Al4NP2Sb (P3m1, no. 156) (on the lattice of Ga4NP2Sb) was studied in HSE06, where its calculated band gap equals 0.00 eV. Within r²SCANh, Sc4Se3Te3 (R-3m, no. 166) is found to have a calculated band gap of 1.09 eV. Within HSE03, Al2CuIS3 (Cm, no. 8) (+4.5% uniaxial strain along [100]) is found to have a calculated band gap of 2.47 eV. ZnMn2TiO6 (R3) (+0.75% biaxial strain in the (0001) plane) was studied in r²SCAN+rVV10, where its calculated band gap equals 1.09 eV.